Q: What does DFT (r2SCAN) give for KErW2O8 [C2/c]?
A: The B/G is 2.40, the longitudinal sound velocity vL is 4.71 km s⁻¹, the shear sound velocity is 2.44 km s⁻¹, the mean acoustic wave velocity is 2.73 km s⁻¹, the TD is 346 K and the minimal lattice thermal conductivity (k_min) is 0.97 W/(m·K).

Q: What does r²SCAN+rVV10 give for C10H14CrN2NaO8 [C2/c, No. 15]?
A: The B/G is 1.83, the longitudinal sound velocity vL is 4.38 km s⁻¹, the shear sound velocity is 2.46 km s⁻¹, the mean acoustic wave velocity is 2.74 km s⁻¹, the TD is 398 K and the minimal lattice thermal conductivity (k_min) is 1.2 W/(m·K).